With HSE06, we obtain for AgMo<sub>3</sub> (P2/m) a formation energy of 0.46 eV atom⁻¹. Calculations on VMgGe (P4/nmm) with vdW-DF3-opt1 yield a formation energy of -0.29 eV atom⁻¹. Calculations on TlMgRbF<sub>4</sub> (I4mm) with LDA (remark: doubtful: it includes the strain energy of another functional's geometry) yield a formation energy of -2.98 eV atom⁻¹. With RPA@r2SCAN, we obtain for Li<sub>2</sub>NaN (I-4m2) (remark: doubtful: it includes the strain energy of another functional's geometry) a formation energy of -0.23 eV atom⁻¹. Calculations on NbB4 (Immm) with PBEsol yield a formation energy of -0.12 eV atom⁻¹. With LAK, we obtain for SnHfO3 (R3m) a formation energy of -2.85 eV atom⁻¹. Calculations on LiCsSeO<sub>4</sub> (F-43m) with WC yield a formation energy of -1.44 eV atom⁻¹. With r2SCAN+D3(BJ), we obtain for WRb<sub>3</sub>O<sub>3</sub>F<sub>3</sub> (R3) a formation energy of -2.77 eV atom⁻¹.